Hf7ZrO16 [P1] | r2SCAN meta-GGA | lattice thermal conductivity along a at 300 K by the Boltzmann equation in r2SCAN: 9.39 W/(m K) | lattice thermal conductivity along b at 300 K by the Boltzmann equation in r2SCAN: 9.24 W/(m K) | lattice thermal conductivity along c at 300 K by the Boltzmann equation in r2SCAN: 8.27 W/(m K) | free path beyond which half of the heat is carried at 300 K by the Boltzmann equation in r2SCAN: 62.0 nm | mean lattice thermal conductivity with one isotope of each element at 300 K by the Boltzmann equation in r2SCAN: 9.16 W/(m K) | share of the heat-carrying phonons' scattering that is by four-phonon collisions at 300 K by the Boltzmann equation in r2SCAN: 2.5 %
ilmenite-type ZnSnO3 [R-3] | r2SCAN meta-GGA | lattice thermal conductivity along a at 300 K by the Boltzmann equation in r2SCAN: 7.61 W/(m K) | lattice thermal conductivity along b at 300 K by the Boltzmann equation in r2SCAN: 7.61 W/(m K) | lattice thermal conductivity along c at 300 K by the Boltzmann equation in r2SCAN: 5.88 W/(m K) | free path beyond which half of the heat is carried at 300 K by the Boltzmann equation in r2SCAN: 46.1 nm | mean lattice thermal conductivity with one isotope of each element at 300 K by the Boltzmann equation in r2SCAN: 7.12 W/(m K) | share of the heat-carrying phonons' scattering that is by four-phonon collisions at 300 K by the Boltzmann equation in r2SCAN: 12.3 %
MgB4 [Pnma] | r2SCAN meta-GGA | lattice thermal conductivity along a at 300 K by the Boltzmann equation in r2SCAN: 12.25 W/(m K) | lattice thermal conductivity along b at 300 K by the Boltzmann equation in r2SCAN: 17.18 W/(m K) | lattice thermal conductivity along c at 300 K by the Boltzmann equation in r2SCAN: 12.82 W/(m K) | free path beyond which half of the heat is carried at 300 K by the Boltzmann equation in r2SCAN: 28.7 nm | mean lattice thermal conductivity with one isotope of each element at 300 K by the Boltzmann equation in r2SCAN: 15.26 W/(m K) | share of the heat-carrying phonons' scattering that is by four-phonon collisions at 300 K by the Boltzmann equation in r2SCAN: 9.0 %
Ga2AlSb3 [I-4m2] | r2SCAN+rVV10 | lattice thermal conductivity along a at 300 K by the Boltzmann equation in r2SCAN: 39.97 W/(m K) | lattice thermal conductivity along b at 300 K by the Boltzmann equation in r2SCAN: 39.97 W/(m K) | lattice thermal conductivity along c at 300 K by the Boltzmann equation in r2SCAN: 28.78 W/(m K) | free path beyond which half of the heat is carried at 300 K by the Boltzmann equation in r2SCAN: 1008.5 nm | mean lattice thermal conductivity with one isotope of each element at 300 K by the Boltzmann equation in r2SCAN: 36.99 W/(m K) | share of the heat-carrying phonons' scattering that is by four-phonon collisions in r2SCAN with dispersion forces at 300 K: 22.8 %
Ga2SiO5 [I41/amd] | r2SCAN meta-GGA | lattice thermal conductivity along a at 300 K by the Boltzmann equation in r2SCAN: 13.43 W/(m K) | lattice thermal conductivity along b at 300 K by the Boltzmann equation in r2SCAN: 13.43 W/(m K) | lattice thermal conductivity along c at 300 K by the Boltzmann equation in r2SCAN: 5.91 W/(m K) | free path beyond which half of the heat is carried at 300 K by the Boltzmann equation in r2SCAN: 20.0 nm | mean lattice thermal conductivity with one isotope of each element at 300 K by the Boltzmann equation in r2SCAN: 11.00 W/(m K) | share of the heat-carrying phonons' scattering that is by four-phonon collisions at 300 K by the Boltzmann equation in r2SCAN: 6.7 %
Mg2CdZnS4 [I-42m] | r2SCAN meta-GGA | lattice thermal conductivity along a at 300 K by the Boltzmann equation in r2SCAN: 10.87 W/(m K) | lattice thermal conductivity along b at 300 K by the Boltzmann equation in r2SCAN: 10.87 W/(m K) | lattice thermal conductivity along c at 300 K by the Boltzmann equation in r2SCAN: 8.06 W/(m K) | free path beyond which half of the heat is carried at 300 K by the Boltzmann equation in r2SCAN: 135.2 nm | mean lattice thermal conductivity with one isotope of each element at 300 K by the Boltzmann equation in r2SCAN: 10.22 W/(m K) | share of the heat-carrying phonons' scattering that is by four-phonon collisions at 300 K by the Boltzmann equation in r2SCAN: 10.8 %
Cs2LiAl3F12 [R-3m] | r2SCAN meta-GGA | lattice thermal conductivity along a at 300 K by the Boltzmann equation in r2SCAN: 2.39 W/(m K) | lattice thermal conductivity along b at 300 K by the Boltzmann equation in r2SCAN: 2.39 W/(m K) | lattice thermal conductivity along c at 300 K by the Boltzmann equation in r2SCAN: 1.00 W/(m K) | free path beyond which half of the heat is carried at 300 K by the Boltzmann equation in r2SCAN: 2.6 nm | mean lattice thermal conductivity with one isotope of each element at 300 K by the Boltzmann equation in r2SCAN: 1.93 W/(m K) | share of the heat-carrying phonons' scattering that is by four-phonon collisions at 300 K by the Boltzmann equation in r2SCAN: 17.2 %
BaCu2SnSe4 [Ama2] | r2SCAN meta-GGA | lattice thermal conductivity along a at 300 K by the Boltzmann equation in r2SCAN: 1.18 W/(m K) | lattice thermal conductivity along b at 300 K by the Boltzmann equation in r2SCAN: 0.96 W/(m K) | lattice thermal conductivity along c at 300 K by the Boltzmann equation in r2SCAN: 1.36 W/(m K) | free path beyond which half of the heat is carried at 300 K by the Boltzmann equation in r2SCAN: 33.4 nm | mean lattice thermal conductivity with one isotope of each element at 300 K by the Boltzmann equation in r2SCAN: 1.17 W/(m K) | share of the heat-carrying phonons' scattering that is by four-phonon collisions at 300 K by the Boltzmann equation in r2SCAN: 7.3 %
CdAl4Sb4S [R3m] | r2SCAN+rVV10 | lattice thermal conductivity along a at 300 K by the Boltzmann equation in r2SCAN: 15.17 W/(m K) | lattice thermal conductivity along b at 300 K by the Boltzmann equation in r2SCAN: 15.17 W/(m K) | lattice thermal conductivity along c at 300 K by the Boltzmann equation in r2SCAN: 8.26 W/(m K) | free path beyond which half of the heat is carried at 300 K by the Boltzmann equation in r2SCAN: 96.4 nm | mean lattice thermal conductivity with one isotope of each element at 300 K by the Boltzmann equation in r2SCAN: 13.16 W/(m K) | share of the heat-carrying phonons' scattering that is by four-phonon collisions at 300 K by the Boltzmann equation in r2SCAN: 20.8 %
CuHg2InSe4 [Cm] | r2SCAN meta-GGA (remark: without scattering by electrons) | lattice thermal conductivity along a at 300 K by the Boltzmann equation in r2SCAN: 0.65 W/(m K) | lattice thermal conductivity along b at 300 K by the Boltzmann equation in r2SCAN: 0.81 W/(m K) | lattice thermal conductivity along c at 300 K by the Boltzmann equation in r2SCAN: 0.68 W/(m K) | mean lattice thermal conductivity with one isotope of each element at 300 K by the Boltzmann equation in r2SCAN: 0.71 W/(m K) | lattice thermal conductivity in its best direction at 300 K by the Boltzmann equation in r2SCAN: 0.81 W/(m K)
CaTa2O6 [Pnma] | r2SCAN meta-GGA | lattice thermal conductivity along a at 300 K by the Boltzmann equation in r2SCAN: 4.26 W/(m K) | lattice thermal conductivity along b at 300 K by the Boltzmann equation in r2SCAN: 9.80 W/(m K) | lattice thermal conductivity along c at 300 K by the Boltzmann equation in r2SCAN: 3.69 W/(m K) | free path beyond which half of the heat is carried at 300 K by the Boltzmann equation in r2SCAN: 24.0 nm | mean lattice thermal conductivity with one isotope of each element at 300 K by the Boltzmann equation in r2SCAN: 5.97 W/(m K) | share of the heat-carrying phonons' scattering that is by four-phonon collisions at 300 K by the Boltzmann equation in r2SCAN: 5.4 %
BiGaO3 [Pcca] | r2SCAN+rVV10 | lattice thermal conductivity along a at 300 K by the Boltzmann equation in r2SCAN: 3.74 W/(m K) | lattice thermal conductivity along b at 300 K by the Boltzmann equation in r2SCAN: 3.25 W/(m K) | lattice thermal conductivity along c at 300 K by the Boltzmann equation in r2SCAN: 1.91 W/(m K) | free path beyond which half of the heat is carried at 300 K by the Boltzmann equation in r2SCAN: 11.9 nm | mean lattice thermal conductivity with one isotope of each element at 300 K by the Boltzmann equation in r2SCAN: 2.99 W/(m K) | share of the heat-carrying phonons' scattering that is by four-phonon collisions at 300 K by the Boltzmann equation in r2SCAN: 12.0 %
Ge2Te3 [P-31m] | r2SCAN+rVV10 (remark: without scattering by electrons) | lattice thermal conductivity along a at 300 K by the Boltzmann equation in r2SCAN: 2.37 W/(m K) | lattice thermal conductivity along b at 300 K by the Boltzmann equation in r2SCAN: 2.37 W/(m K) | lattice thermal conductivity along c at 300 K by the Boltzmann equation in r2SCAN: 0.93 W/(m K) | mean lattice thermal conductivity with one isotope of each element at 300 K by the Boltzmann equation in r2SCAN: 1.91 W/(m K) | lattice thermal conductivity in r2SCAN with dispersion forces at 300 K in the best direction: 2.4 W/(m K)
CsKTe [P4/nmm] | r2SCAN+rVV10 | lattice thermal conductivity along a at 300 K by the Boltzmann equation in r2SCAN: 0.96 W/(m K) | lattice thermal conductivity along b at 300 K by the Boltzmann equation in r2SCAN: 0.96 W/(m K) | lattice thermal conductivity along c at 300 K by the Boltzmann equation in r2SCAN: 0.76 W/(m K) | free path beyond which half of the heat is carried at 300 K by the Boltzmann equation in r2SCAN: 9.0 nm | mean lattice thermal conductivity with one isotope of each element at 300 K by the Boltzmann equation in r2SCAN: 0.90 W/(m K) | share of the heat-carrying phonons' scattering that is by four-phonon collisions at 300 K by the Boltzmann equation in r2SCAN: 24.0 %
Li2CN2 [I4/mmm] | r2SCAN meta-GGA | lattice thermal conductivity along a at 300 K by the Boltzmann equation in r2SCAN: 16.01 W/(m K) | lattice thermal conductivity along b at 300 K by the Boltzmann equation in r2SCAN: 16.01 W/(m K) | lattice thermal conductivity along c at 300 K by the Boltzmann equation in r2SCAN: 14.07 W/(m K) | free path beyond which half of the heat is carried at 300 K by the Boltzmann equation in r2SCAN: 22.0 nm | mean lattice thermal conductivity with one isotope of each element at 300 K by the Boltzmann equation in r2SCAN: 15.62 W/(m K) | share of the heat-carrying phonons' scattering that is by four-phonon collisions at 300 K by the Boltzmann equation in r2SCAN: 34.0 %
Ag2GaAlS4 [I-4] | r2SCAN meta-GGA | lattice thermal conductivity along a at 300 K by the Boltzmann equation in r2SCAN: 1.04 W/(m K) | lattice thermal conductivity along b at 300 K by the Boltzmann equation in r2SCAN: 1.04 W/(m K) | lattice thermal conductivity along c at 300 K by the Boltzmann equation in r2SCAN: 0.83 W/(m K) | free path beyond which half of the heat is carried at 300 K by the Boltzmann equation in r2SCAN: 14.4 nm | mean lattice thermal conductivity with one isotope of each element at 300 K by the Boltzmann equation in r2SCAN: 0.97 W/(m K) | share of the heat-carrying phonons' scattering that is by four-phonon collisions at 300 K by the Boltzmann equation in r2SCAN: 32.2 %
Ca3Sn2O7 [Cmc21] | r2SCAN meta-GGA | lattice thermal conductivity along a at 300 K by the Boltzmann equation in r2SCAN: 4.12 W/(m K) | lattice thermal conductivity along b at 300 K by the Boltzmann equation in r2SCAN: 4.87 W/(m K) | lattice thermal conductivity along c at 300 K by the Boltzmann equation in r2SCAN: 5.31 W/(m K) | free path beyond which half of the heat is carried at 300 K by the Boltzmann equation in r2SCAN: 42.9 nm | mean lattice thermal conductivity with one isotope of each element at 300 K by the Boltzmann equation in r2SCAN: 4.79 W/(m K) | share of the heat-carrying phonons' scattering that is by four-phonon collisions at 300 K by the Boltzmann equation in r2SCAN: 8.7 %